DFT results

## tetragonal ScLaO3 in I4/mcm
PBE results
heat of formation: -3.49 eV/atom

## monoclinic GaScO3 in C2/c
LDA results
remark: doubtful: it includes the strain energy of another functional's geometry
heat of formation: -2.82 eV/atom